According to r²SCAN ΔSCF, Y on Ca's site next to interstitial H in CaF2 in Fm-3m (charge 0, atom: Y with 1 H at 2.21 Å and 8 F at 2.28 to 2.40 Å, part of the defect) (remark: such values missed their lab check, which had only other elements) has an Y 3d BE shift referenced to the yttrium-on-calcium defect with charge +1 of -1.27 eV, an initial-state term of ΔEB(Y 3d) (reference: Y on the Ca site, defect charge +1) of -0.81 eV and a final-state component of the Y 3d CLS (vs. Y_Ca with q = +1) of -0.46 eV.
According to HSE06 ΔSCF on r²SCAN+rVV10 geometries, an N atom (in H3N2; bonded to H and N, and to Ga of the surface; accepting an H bond from N) of the adsorbed product of the step NH2* + N2H4 → NHNH2* + NH3 on GaN(10-10) with one NH2 adsorbed at each top-layer Ga site and one H at each top-layer N site (adsorption density 1.01 nm⁻²) (remark: its lab check passed, but had no case like this; the product may have lower forms) has a BE(N 1s) relative to E_vac of the surface prior to adsorption (single-line experimental calibration) of 402.83 eV and a N 1s CLS relative to the substrate component of 1.65 eV.
According to HSE06 on r²SCAN geometries, CdTe (F-43m) with As on 6.25% of the Te sites (9.0×10²⁰ cm⁻³) (periodic array of neutral dopants, at the undoped r2SCAN+rVV10 lattice, no spin-orbit coupling) (remark: not checked against measurements) has a shift of the valence band maximum on doping, referenced to the host atomic cores of 0.134 eV, a spectral weight retained by the valence band edge of 95 %, an arsenic character of the valence band edge of 7.9 %, a shift of the conduction band minimum on doping, referenced to the host atomic cores of 0.012 eV, a fraction of spectral weight preserved at the conduction band edge of 100 % and a percentage contribution of arsenic to the conduction band minimum (CBM) of 3.2 %.
At the hybrid DFT (HSE06) level, a near-interface N dangling bond back-bonded to three Ga atoms in Al2SiO5/GaN(0001) (1.1 Å into the GaN from interface 2, the N face, (000-1), of GaN against Al2SiO5, total charge +1, reaction: among the atoms of N-H + H on an anion, a step that breaks N-H and O-H and forms N-H and O-H) (remark: one path at one site in one model; the reactants have a lower arrangement; not checked against measurements) shows an initial-state energy relative to an isolated neutral dangling bond, gas-phase H2 and a hole at the valence-band maximum of GaN of -4.35 eV.
At the level of a collision-limit estimate on CCSD(T)//PBE0-D3(BJ) with Lindemann falloff, the gas-phase reaction PtF6 → PtF5 + F (remark: not checked against measurements; spin-orbit coupling is treated only roughly) shows a decadic logarithm of the maximum rate coefficient in s⁻¹ at 300 °C in 100 Pa of N2 of -0.2.
At the LAK on r²SCAN geometries level, a Zn atom (bonded to 4 O at 1.94 to 2.11 Å) in amorphous 2:1:1 indium-gallium-zinc oxide (sample 8, generated by quenching, no defect introduced) (remark: such values missed their lab check; a learned potential made the glass) shows a ⁶⁷Zn NQCC (C_Q) of 21.8 MHz.
According to DFT (r2SCAN), AlP in F-43m (under [100] uniaxial tensile stress) (remark: past the first instability in r2SCAN) has a volume change at 32.5% tensile strain of 19.4 %, a volume change at 35% tensile strain of 21.2 %, a volume change at 37.5% tensile strain of 21.5 % and a volume change at 40% tensile strain of 21.2 %.
At the LAK on r²SCAN geometries level, an O atom (bonded to 2 In and 1 Zn at 1.89 to 2.09 Å) in amorphous 3:1:1 indium-gallium-zinc oxide (sample 8, generated by quenching, no defect introduced) (remark: such values missed their lab check; a learned potential made the glass) shows a ¹⁷O quadrupolar coupling constant C_Q of 4.26 MHz.
At the HISS level, a Ge dangling bond (backed by three O) with added Cl near the interface of nitrided GeO2 on Ge(001) (in the amorphous GeO2, 5.1 Å away from interface 1) (remark: one site in one model; the site was built around H, so may be tight; a lower structure may be missing; not checked against measurements) shows a passivation energy relative to Cl2 molecules (negative if exothermic) with the Fermi level at Ge midgap of -2.62 eV and a ΔE_pass (from HCl, 1/2 H2 released, EF at Ge midgap, negative if exothermic) of -1.60 eV.
At the G0W0@ωB97X-D3(BJ)//ωB97X-D3(BJ) level, gaseous YCl2(NiPr2) (name: dichloro(diisopropylamido)yttrium) (remark: not checked against measurements) shows an ionization energy of occupied level 19, counted from the highest, degenerate levels grouped of 22.9 eV, an ionization energy of occupied level 20, counted from the highest, degenerate levels grouped of 23.2 eV, an ionization energy of occupied level 21, counted from the highest, degenerate levels grouped of 23.5 eV, an ionization energy of occupied level 22, counted from the highest, degenerate levels grouped of 25.6 eV, an ionization energy of occupied level 23, counted from the highest, degenerate levels grouped of 27.5 eV and an ionization energy of occupied level 24, counted from the highest, degenerate levels grouped of 32.8 eV.
According to RPBE//rev-vdW-DF2, the surface reaction Si2Cl6* → SiCl2SiCl3* + Cl* over Si-terminated CoSi2(111) with a preadsorbed cyclopentadienyl density of 3.4 per nm² (surface cell area 1.49 nm²) (remark: the surface itself rearranges; the search may have missed a lower arrangement of the layer; the barrier may be too low, as DFT didn't follow the whole path; the reactant is unbound in this method, so this means little) has a transition-state energy relative to the adsorbed reactant of 1.56 eV.
At the RPBE//r²SCAN+rVV10 level, the reaction O(g) → O(surface) on (010) surface of NiSi (indexed in Pnma with b as the shortest axis), initially clean, following adsorption of 28.3 oxygen atoms per nm² (1.13 nm² surface cell) (remark: not checked against measurements; a rebuilt layer, which a real surface needn't reach; r2SCAN+rVV10's magnetism here may be an artefact; the starting surface has a lower form) shows a mean differential reaction energy over the range from zero to this coverage of -6.26 eV.